Relaxed structures from a DFT study of an extra N atom in amorphous Ti35Al15N50

They can include metastable forms, forms that only their symmetry keeps from distorting, and reference structures, such as a clean host or a free molecule. Many lattices were held, and may come from another functional. Learned potentials proposed many of the starting structures, and made any amorphous part.

A cell of the glass after its guest was taken out (18 Al, 60 N and 42 Ti atoms), relaxed in r2SCAN:
120
Lattice="10.8903 0.0109 0.2212 0.0112 11.0029 0.2859 0.2182 0.2898 10.8402" pbc="T T T"
N 3.203 0.446 0.458
Ti 5.121 2.192 0.608
Ti 7.199 6.85 0.638
Ti 4.459 9.973 0.636
Ti 1.278 7.55 0.663
N 4.522 4.464 0.783
N 0.217 9.332 0.931
N 0.089 6.185 0.979
Ti 4.355 6.617 1.161
N 6.931 8.875 1.229
N 1.8 3.782 1.339
Ti 10.285 0.129 1.355
Ti 7.466 0.627 1.612
N 6.828 2.599 1.667
Ti 0.048 2.832 1.671
Ti 8.877 8.856 1.732
N 4.134 8.511 1.962
N 9.282 1.677 2.104
Ti 9.394 5.351 2.095
Al 2.632 0.895 2.225
Ti 6.378 4.588 2.2
Ti 3.523 3.935 2.427
Ti 1.255 5.42 2.518
N 5.973 6.62 2.538
Al 5.871 8.605 2.731
N 0.904 1.23 3.009
N 1.412 7.435 2.977
N 9.154 7.359 2.977
N 8.699 10.338 3.006
Ti 8.33 2.933 3.211
Al 2.874 8.507 3.324
Ti 5.623 2.146 3.394
N 10.599 4.173 3.386
N 5.996 11.01 3.38
N 2.873 10.34 3.736
Ti 9.786 0.593 3.839
N 5.115 4.078 3.796
Ti 7.471 6.726 3.818
N 2.634 4.936 3.944
N 8.069 4.865 3.92
Al 10.675 7.931 4.021
Ti 4.627 5.985 4.087
Al 7.388 10.242 4.415
N 6.74 8.539 4.46
Al 4.475 10.918 4.455
Ti 0.437 2.64 4.638
N 4.172 1.679 4.683
N 7.155 2.24 4.704
N 10.746 9.651 4.739
Al 1.33 10.753 4.741
Al 9.814 4.99 4.891
N 3.477 7.603 4.947
Ti 6.608 4.157 5.245
Ti 1.924 6.255 5.15
Ti 3.554 3.647 5.331
N 10.671 6.584 5.384
N 6.053 6.102 5.644
N 10.614 0.955 5.798
Ti 5.866 1.435 6.025
Ti 8.758 2.162 6.007
N 1.932 2.567 5.969
N 8.152 10.839 6.024
N 10.236 3.757 6.202
Al 6.605 7.85 6.169
Ti 3.496 9.049 6.336
Al 9.895 10.122 6.311
N 4.807 10.58 6.297
Ti 3.361 1.111 6.544
N 2.028 10.485 6.553
N 5.021 3.105 6.71
N 2.726 5.188 6.753
Ti 4.224 6.483 6.754
N 7.757 3.917 6.947
Ti 1.116 4.034 7.143
Al 10.004 6.987 7.054
Ti 0.944 1.107 7.225
N 8.074 7.19 7.219
N 5.239 8.265 7.356
Al 7.861 0.258 7.606
N 10.151 8.826 7.637
Ti 6.972 5.593 7.665
N 2.696 7.824 7.658
N 6.032 0.89 7.952
Ti 1.158 9.18 7.978
Al 5.564 9.995 8.055
Ti 3.998 4.009 8.15
Ti 9.4 4.017 8.172
Ti 6.781 2.718 8.348
N 10.688 5.724 8.328
N 5.059 5.63 8.445
N 2.778 1.322 8.473
N 10.963 2.767 8.522
Al 8.459 8.375 8.597
Ti 1.836 6.456 8.732
N 7.328 9.755 8.813
N 0.443 10.809 8.961
Ti 4.438 7.743 9.232
Ti 4.566 1.137 9.323
N 2.216 4.393 9.268
Ti 9.851 1.348 9.466
N 8.409 2.618 9.47
N 7.715 5.129 9.459
N 5.201 3.086 9.561
N 0.752 7.897 9.552
N 4.461 9.78 9.635
Al 0.778 3.429 9.936
Ti 1.853 0.493 10.003
Al 5.873 5.163 10.12
Ti 10.228 6.362 10.305
Ti 10.469 9.407 10.268
N 8.969 7.943 10.383
N 3.057 6.868 10.465
N 5.829 7.147 10.473
Al 7.365 10.31 10.582
N 0.636 1.75 10.795
N 6.124 0.624 10.909
Al 2.945 4.993 10.868
Ti 8.297 3.933 10.988
N 10.221 4.326 11.121
N 9.053 10.966 11.099

A cell of the glass after its guest was taken out (18 Al, 60 N and 42 Ti atoms), relaxed in r2SCAN:
120
Lattice="10.8903 0.0109 0.2212 0.0112 11.0029 0.2859 0.2182 0.2898 10.8402" pbc="T T T"
Ti 8.134 3.514 0.259
N 3.319 0.472 0.43
Ti 5.027 2.078 0.696
Ti 1.423 7.588 0.741
Ti 4.616 9.938 0.682
N 0.85 9.598 0.765
N 4.501 4.48 0.89
N 0.119 6.249 1.057
Ti 4.441 6.627 1.175
N 6.69 9.153 1.25
N 1.823 3.808 1.443
Ti 7.482 0.505 1.668
N 6.824 2.679 1.713
Ti 0.037 2.762 1.677
Ti 8.527 8.599 1.697
Ti 10.363 11.03 1.721
N 7.986 6.57 1.864
Ti 9.443 5.238 1.994
N 4.048 8.539 1.967
N 9.241 1.604 2.083
Al 2.559 0.753 2.185
Ti 6.513 4.806 2.296
Ti 3.575 3.879 2.55
N 3.957 1.909 2.586
Ti 1.2 5.371 2.586
N 5.702 6.669 2.805
Al 5.798 8.579 2.807
N 0.837 1.163 2.951
N 8.741 10.192 3.003
N 1.396 7.476 3.075
Ti 8.434 2.975 3.235
Ti 5.755 2.261 3.385
N 10.574 4.086 3.408
Al 2.856 8.565 3.381
N 6.111 11.026 3.428
Ti 7.668 6.87 3.729
Ti 9.782 0.524 3.84
N 2.891 10.392 3.831
N 5.165 4.097 3.89
N 2.708 5.084 3.895
N 8.107 4.955 3.996
Al 10.617 7.992 4.025
Al 4.503 0.134 4.072
Ti 4.652 6 4.261
Al 7.439 10.165 4.436
N 6.739 8.5 4.54
Ti 0.387 2.631 4.648
N 7.244 2.301 4.758
N 10.777 9.691 4.754
Al 1.332 10.805 4.815
Al 9.821 5.007 4.882
N 3.487 7.663 5.002
Ti 1.88 6.391 5.07
Ti 6.668 4.216 5.254
N 10.652 6.593 5.383
Ti 3.341 3.847 5.488
N 10.644 0.948 5.821
N 1.961 2.514 5.879
N 5.964 6.04 5.857
Ti 5.931 1.458 6.033
Ti 8.799 2.171 6.046
N 8.186 10.839 6.021
N 10.188 3.784 6.226
Al 6.607 7.802 6.231
N 4.756 10.752 6.226
Ti 3.53 9.166 6.336
Al 9.924 10.127 6.324
Ti 3.37 1.208 6.639
N 4.737 2.941 6.594
N 2.028 10.503 6.618
N 2.595 5.315 6.791
Ti 4.147 6.558 6.865
N 7.654 3.857 7.053
Ti 1.009 4.087 7.128
Al 9.994 6.945 7.068
Ti 0.944 1.126 7.277
N 8.073 7.152 7.289
N 5.249 8.352 7.364
Al 7.89 0.287 7.587
N 10.198 8.787 7.572
Ti 6.899 5.562 7.708
N 2.751 7.926 7.729
N 6.039 0.898 7.97
Ti 1.161 9.172 8
Al 5.611 10.029 8.095
Ti 3.9 3.966 8.202
Ti 9.386 3.979 8.223
N 10.701 5.699 8.343
N 2.784 1.313 8.495
Ti 6.86 2.663 8.519
N 10.987 2.762 8.534
N 4.976 5.59 8.467
Al 8.562 8.448 8.548
Ti 1.865 6.447 8.713
N 7.391 9.788 8.801
N 0.438 10.775 8.991
N 2.244 4.398 9.338
Ti 4.435 7.802 9.268
Ti 4.556 1.153 9.352
Ti 9.939 1.288 9.547
N 8.47 2.542 9.549
N 5.17 3.097 9.591
N 7.618 5.031 9.592
N 0.819 7.929 9.594
N 4.557 9.798 9.689
Al 0.807 3.401 9.938
Ti 1.855 0.407 10.135
Al 5.713 4.977 10.111
Ti 10.419 6.369 10.311
N 9.053 7.963 10.301
N 3.091 6.887 10.514
N 5.824 7.06 10.466
Ti 10.577 9.432 10.454
Al 7.409 10.395 10.549
N 0.651 1.724 10.809
N 6.199 0.746 10.881
Ti 7.64 6.71 10.87
Al 2.918 5.029 10.955
N 10.3 4.315 11.12
N 9.116 10.893 11.143

A cell of the glass after its guest was taken out (18 Al, 60 N and 42 Ti atoms), relaxed in r2SCAN:
120
Lattice="10.8903 0.0109 0.2212 0.0112 11.0029 0.2859 0.2182 0.2898 10.8402" pbc="T T T"
N 10.023 4.044 0.31
N 2.987 0.075 0.458
Ti 1.285 7.565 0.641
Ti 5.228 2.313 0.658
Ti 7.21 6.858 0.677
Ti 4.442 9.886 0.651
N 4.543 4.48 0.821
N 0.199 9.334 0.895
N 0.098 6.211 0.993
Ti 4.397 6.619 1.197
N 6.943 8.88 1.247
N 1.803 3.821 1.345
Ti 10.265 0.129 1.355
Ti 7.46 0.596 1.647
N 6.9 2.607 1.732
Ti 0.069 2.814 1.704
Ti 8.901 8.849 1.717
N 4.169 8.493 2.039
N 9.296 1.666 2.13
Ti 9.411 5.361 2.107
Al 2.581 0.721 2.192
Ti 6.375 4.589 2.248
N 3.999 1.925 2.254
Ti 3.541 3.874 2.46
Ti 1.254 5.428 2.514
N 5.992 6.623 2.563
Al 5.913 8.718 2.794
N 0.893 1.19 2.993
N 9.163 7.349 2.978
N 1.42 7.457 3.027
N 8.751 10.314 3.025
Ti 8.365 2.929 3.247
Ti 5.67 2.17 3.366
N 10.599 4.187 3.399
Al 2.893 8.519 3.375
N 6.071 10.891 3.379
Ti 9.827 0.584 3.85
Ti 7.476 6.731 3.835
N 2.901 10.35 3.845
N 5.092 4.04 3.866
N 8.066 4.864 3.944
N 2.658 5.005 3.892
Al 10.669 7.946 4.04
Ti 4.644 5.999 4.117
Al 4.537 11.016 4.433
N 6.806 8.514 4.511
Al 7.457 10.211 4.454
N 7.197 2.231 4.74
Ti 0.424 2.662 4.656
N 10.758 9.653 4.787
Al 1.332 10.774 4.813
Al 9.808 5.002 4.905
N 3.508 7.608 4.969
Ti 1.904 6.315 5.103
Ti 6.603 4.142 5.248
N 10.663 6.594 5.403
Ti 3.43 3.848 5.451
N 6.06 6.081 5.682
N 10.626 0.956 5.819
N 1.988 2.525 5.879
Ti 5.939 1.403 6.035
Ti 8.768 2.152 6.051
N 8.15 10.837 6.075
N 10.21 3.767 6.22
Al 6.622 7.822 6.203
Ti 3.502 9.106 6.325
N 4.761 10.683 6.282
Al 9.895 10.125 6.351
Ti 3.398 1.223 6.649
N 4.832 2.961 6.607
N 2.038 10.516 6.608
N 2.658 5.272 6.791
Ti 4.203 6.509 6.782
N 7.69 3.845 6.992
Al 9.999 6.983 7.078
Ti 0.948 1.119 7.238
Ti 1.08 4.058 7.155
N 8.074 7.16 7.257
N 5.236 8.301 7.335
Al 7.864 0.247 7.651
Ti 6.964 5.551 7.677
N 2.701 7.87 7.655
N 10.138 8.815 7.667
N 6.007 0.872 7.995
Ti 1.159 9.196 7.972
Al 5.568 9.998 8.067
Ti 3.97 3.969 8.195
Ti 9.395 4.014 8.194
N 10.701 5.711 8.341
Ti 6.826 2.656 8.444
N 5.066 5.597 8.448
N 2.763 1.307 8.519
N 10.967 2.777 8.54
Al 8.437 8.351 8.626
Ti 1.849 6.445 8.682
N 7.324 9.744 8.845
N 0.369 10.816 8.923
N 2.236 4.391 9.285
Ti 4.451 7.754 9.256
Ti 4.554 1.093 9.393
Ti 9.854 1.347 9.486
N 8.416 2.622 9.544
N 7.728 5.126 9.483
N 5.164 3.049 9.55
N 0.759 7.89 9.553
N 4.489 9.752 9.631
Ti 1.773 0.442 10.006
Al 0.787 3.435 9.959
Al 5.89 5.181 10.133
Ti 10.442 9.394 10.236
Ti 10.241 6.364 10.315
N 8.973 7.928 10.405
N 3.073 6.886 10.464
N 5.85 7.145 10.493
Al 7.333 10.332 10.607
N 0.626 1.75 10.798
Al 2.954 5.024 10.885
N 6.065 0.638 10.959
Ti 8.316 3.957 11.03
N 9.027 10.977 11.116

A cell of the glass with one added N atom (18 Al, 61 N and 42 Ti atoms), relaxed in r2SCAN:
121
Lattice="10.9604 0.0214 -0.0928 0.0251 11.1713 -0.1283 -0.0965 -0.1298 11.0848" pbc="T T T"
Al 9.182 9.747 -0.061
Ti 4.218 11.037 0.218
N 3.251 3.545 0.275
Ti 7.409 6.701 0.309
N 10.943 9.371 0.425
Al 10.335 4.803 0.496
Ti 6.965 0.467 0.559
N 10.904 1.173 0.62
N 5.707 9.78 0.638
Ti 1.965 1.84 0.677
N 6.05 4.098 0.689
Ti 4.686 7.847 1.059
N 9.198 6.166 1.215
N 2.513 0.038 1.294
Ti 1.917 9.324 1.34
N 5.186 1.245 1.52
N 7.92 2.041 1.507
N 8.577 10.603 1.472
Al 9.771 2.352 1.57
N 3.956 5.918 1.552
N 0.977 7.353 1.819
Ti 7.132 9.149 1.754
Ti 10.614 10.972 1.782
N 6.422 7.342 2.13
N 10.445 3.936 2.199
Ti 3.231 4.046 2.213
Ti 6.254 2.842 2.303
Ti 10.114 7.475 2.414
N 1.958 2.464 2.576
Ti 2.558 6.783 2.611
N 3.534 8.586 2.556
Ti 5.747 5.558 2.711
Al 9.079 5.051 2.797
Al 2.307 0.697 3.098
Ti 8.08 0.705 3.126
N 7.382 4.428 3.113
Al 5.298 0.392 3.243
N 9.919 1.205 3.25
N 1.096 10.36 3.217
N 6.383 10.035 3.421
Al 0.852 3.636 3.515
N 4.641 3.795 3.477
N 2.081 5.111 3.682
N 9.297 8.788 3.714
N 10.116 6.195 3.889
Ti 5.191 8.283 3.86
N 6.48 1.708 4.075
Ti 2.422 9.078 4.133
N 3.768 0.725 4.234
N 4.989 6.327 4.431
Al 10.774 9.797 4.471
Al 7.774 9.467 4.581
Ti 7.37 3.644 4.915
Al 3.545 5.222 4.911
Ti 0.987 6.5 4.93
Al 10.21 1.583 5.05
Ti 4.743 2.639 5
N 0.45 3.05 5.251
N 0.933 8.422 5.256
N 8.358 11.015 5.316
Ti 9.024 7.155 5.368
N 6.889 8.142 5.546
N 3.902 9.22 5.452
N 8.09 5.429 5.564
N 8.775 2.566 5.772
Al 3.76 -0.042 5.913
Ti 6.917 1.001 5.91
Ti 6.379 6.273 5.868
N -0.049 -0.013 5.962
Ti 9.802 4.458 6.061
N 3.523 3.781 6.241
N 2.659 6.383 6.181
N 6.242 2.926 6.492
N 10.72 6.206 6.463
Ti 1.797 2.774 6.586
N 5.419 0.038 6.71
Al 3.054 8.094 6.672
N 9.317 8.68 6.75
Ti 5.718 9.207 6.851
N 2.485 0.877 7.007
Ti 9.461 10.738 7.001
Ti 0.15 7.999 7.174
Al 1.183 10.773 7.201
Al 2.679 5.112 7.436
Ti 8.173 2.682 7.678
N 6.052 5.59 7.652
Ti 5.078 3.7 7.833
N 1.84 9.065 7.764
N 1.187 4.134 7.887
N 9.135 4.396 7.933
N 4.443 8.12 8.018
N 9.335 1.292 8.332
N 6.926 9.739 8.302
Ti 10.646 5.543 8.454
Ti 8.684 8.36 8.628
Ti 5.477 0.482 8.712
Al 7.621 5.268 8.727
Al 4.883 6.5 8.724
N 4.302 2.209 8.861
Ti 2.804 1.034 9.011
N 3.614 5.142 9.031
N 10.673 7.549 9.028
Al 3.155 8.989 9.098
Ti 7.952 0.078 9.22
N 9.531 10.057 9.241
N 4.002 10.58 9.355
Ti 0.429 9.446 9.498
N 1.353 2.154 9.827
Ti 1.97 4.038 9.82
N 6.689 1.604 9.922
Ti 10.444 1.789 9.89
Ti 6.109 8.907 9.959
N 5.456 6.866 10.443
N 0.618 5.235 10.502
N 2.252 8.355 10.565
N 9.47 3.214 10.732
N 7.9 8.243 10.741
Ti 4.809 2.294 10.862
Ti 7.507 3.049 10.88
Ti 0.672 7.224 10.858
Ti 4.521 5.037 10.982

A cell of the glass after its guest was taken out (18 Al, 60 N and 42 Ti atoms), relaxed in r2SCAN:
120
Lattice="10.9604 0.0214 -0.0928 0.0251 11.1713 -0.1283 -0.0965 -0.1298 11.0848" pbc="T T T"
Al 9.181 9.732 -0.042
Ti 4.23 11.026 0.223
N 3.249 3.534 0.273
Ti 7.368 6.632 0.316
Al 10.261 4.82 0.421
N 10.93 9.371 0.474
Ti 6.968 0.456 0.558
N 10.912 1.172 0.637
N 5.733 9.749 0.633
Ti 1.967 1.838 0.681
N 6.051 4.119 0.705
Ti 4.705 7.836 1.062
N 2.532 0.048 1.3
Ti 1.912 9.301 1.317
N 5.201 1.229 1.522
N 7.915 2.05 1.512
N 3.943 5.918 1.538
N 8.576 10.615 1.474
Al 9.766 2.375 1.551
N 1.002 7.371 1.835
Ti 7.164 9.107 1.766
Ti 10.615 10.983 1.801
N 6.402 7.325 2.139
N 10.397 4.005 2.157
Ti 3.21 4.056 2.202
Ti 6.244 2.84 2.3
Ti 10.126 7.607 2.406
N 3.553 8.604 2.542
N 1.919 2.479 2.57
Ti 2.582 6.797 2.618
Ti 5.735 5.539 2.705
Al 9.025 5.115 2.767
Al 2.311 0.714 3.096
Ti 8.08 0.709 3.113
N 7.365 4.421 3.118
Al 5.307 0.386 3.249
N 1.11 10.382 3.226
N 9.909 1.234 3.252
N 6.405 10.034 3.415
Al 0.814 3.669 3.49
N 4.62 3.786 3.462
N 2.06 5.128 3.678
N 9.328 8.873 3.722
N 10.083 6.268 3.813
Ti 5.209 8.274 3.85
N 6.479 1.71 4.079
Ti 2.442 9.091 4.122
N 3.774 0.735 4.236
N 4.976 6.323 4.434
Al 10.809 9.82 4.486
Al 7.782 9.48 4.597
Ti 7.37 3.64 4.918
Al 3.522 5.233 4.914
Ti 0.971 6.516 4.904
Ti 4.732 2.646 4.99
Al 10.202 1.594 5.056
N 0.431 3.07 5.232
N 0.961 8.438 5.26
Ti 9.024 7.149 5.355
N 8.342 11.016 5.366
N 6.899 8.134 5.54
N 3.914 9.223 5.452
N 8.102 5.421 5.559
N 8.767 2.56 5.792
Al 3.766 -0.04 5.915
N 10.907 0.022 5.885
Ti 6.908 1.009 5.92
Ti 6.379 6.264 5.859
Ti 9.793 4.442 6.079
N 3.516 3.787 6.23
N 2.637 6.389 6.183
N 10.713 6.199 6.429
N 6.232 2.938 6.486
Ti 1.791 2.779 6.56
N 5.42 0.033 6.724
Al 3.045 8.101 6.663
N 9.33 8.669 6.765
Ti 5.721 9.198 6.855
N 2.483 0.882 7
Ti 9.458 10.729 7.01
Ti 0.163 7.984 7.164
Al 1.184 10.777 7.209
Al 2.674 5.114 7.431
Ti 8.165 2.673 7.699
N 6.063 5.597 7.652
Ti 5.083 3.705 7.838
N 1.834 9.068 7.769
N 1.188 4.118 7.868
N 9.134 4.387 7.947
N 4.435 8.118 8.015
N 9.322 1.267 8.327
N 6.927 9.72 8.312
Ti 10.652 5.535 8.448
Ti 5.476 0.478 8.725
Al 7.625 5.258 8.741
Al 4.888 6.5 8.72
Ti 8.733 8.338 8.651
N 4.309 2.207 8.862
Ti 2.802 1.041 9
N 3.616 5.144 9.023
N 10.687 7.527 9.025
Al 3.158 8.992 9.101
Ti 7.953 0.054 9.236
N 9.55 10.051 9.267
N 3.971 10.601 9.357
Ti 0.445 9.411 9.53
N 1.35 2.135 9.827
Ti 1.98 4.013 9.806
N 6.7 1.6 9.929
Ti 10.451 1.727 9.888
Ti 6.182 8.866 9.988
N 5.481 6.859 10.442
N 0.632 5.205 10.485
N 2.226 8.39 10.564
N 9.479 3.16 10.709
N 7.955 8.178 10.775
Ti 4.819 2.288 10.865
Ti 7.513 3.068 10.881
Ti 0.652 7.151 10.879
Ti 4.509 5.022 10.978
